{"formula": "tetragonal Ba6ClFe7O16", "sg": "I-42d", "xc": "r2SCAN+U+rVV10", "shear modulus G [GPa]": 29, "Young's modulus of elasticity [GPa]": 78}